Compound & Space group & System & Functional & Remark & Substitutional energy [eV] \\
\hline
HfZrNbN$_{3}$ & C2, No. 5 & C incorporated on the N sublattice (C$_{N}$) (site 1 of 3), 1 of 15 replaced & GGA-PBEsol & doubtful: it includes the strain energy of another functional's geometry & 1.9 \\
NbSn$_{2}$S$_{6}$ & P-3m1, No. 164 & Se incorporated on the S sublattice (Se$_{S}$) (site 1 of 3), 1 of 24 replaced & r2SCAN meta-GGA & doubtful: it includes the strain energy of another functional's geometry & 0.3 \\
LaPd$_{2}$Ge$_{2}$ & I4/mmm, No. 139 & Zr incorporated on the La sublattice (Zr$_{La}$), 1 of 5 replaced & MACE-MPA-0 (machine-learned potential) & - & 1.7 \\
SnGe & P4/nmm, No. 129 & As incorporated on the Ge sublattice (As$_{Ge}$), 1 of 16 replaced & r2SCAN meta-GGA & doubtful: it includes the strain energy of another functional's geometry & 0.3 \\
CdZn$_{2}$O$_{3}$ & Imm2, No. 44 & Cu incorporated on the Zn sublattice (Cu$_{Zn}$), 1 of 10 replaced & r2SCAN meta-GGA & doubtful: it includes the strain energy of another functional's geometry & 2.5 \\
NaInS$_{2}$ & R-3m, No. 166 & As incorporated on the S sublattice (As$_{S}$), 1 of 14 replaced & GGA-PBEsol & - & 2.7 \\
Pt$_{3}$SSe$_{3}$Te$_{2}$ & P3m1, No. 156 & Bi incorporated on the Se sublattice (Bi$_{Se}$) (site 3 of 3), 1 of 12 replaced & optB88-vdW & doubtful: it includes the strain energy of another functional's geometry & 0.4 \\
B2 potassium iodide & - & Te incorporated on the I sublattice (Te$_{I}$), 1 of 16 replaced & revPBE+D3(BJ) & - & 3.1 \\
SnCdSe2 & P4/mmm & Al substituting for Cd, 1 in 8 & DFT-LDA & - & -0.2 \\
InGaS$_{2}$ & R3m, No. 160 & Sn incorporated on the Ga sublattice (Sn$_{Ga}$), 1 of 7 replaced & PBE+D3 & - & 1.5 \\
YSc$_{2}$N$_{3}$ & C2/m, No. 12 & Ba incorporated on the Y sublattice (Ba$_{Y}$), 1 of 5 replaced & MACE-MPA-0 (machine-learned potential) & - & 6.0 \\
indium gallium zinc oxide & R3m, No. 160 & Cd incorporated on the Ga sublattice (Cd$_{Ga}$), 1 of 4 replaced & GGA-PBEsol & - & 3.9 \\
Zn2TeSe & P-4m2 & Cl substituting for Se, 1 in 8 & GGA-PBEsol & doubtful & 1.1 \\
B$_{3}$As$_{2}$Sb & Imm2, No. 44 & Ge incorporated on the As sublattice (Ge$_{As}$), 1 of 10 replaced & DFT-LDA & doubtful & 0.7 \\
GaAlB$_{4}$N$_{6}$ & Cm, No. 8 & Pb incorporated on the Al sublattice (Pb$_{Al}$), 1 of 6 replaced & GGA-PBEsol & doubtful: it includes the strain energy of another functional's geometry & 10.0 \\
beta-aluminium trifluoride & - & Cd incorporated on the Al sublattice (Cd$_{Al}$) (site 1 of 2), 1 of 6 replaced & GGA-PBE & - & 9.0 \\